Computed values

Ba2AcSbO6 in R-3 by derived from HSE06 and from the Bethe-Salpeter equation (on r2SCAN's bands) -> Eg,dir,min(HSE06) − Eb(S1 exciton) 5.10 eV
BN in R3m by derived from HSE06 and from the Bethe-Salpeter equation (on r2SCAN's bands) -> Eg,dir,min(HSE06) − Eb(S1 exciton) 4.68 eV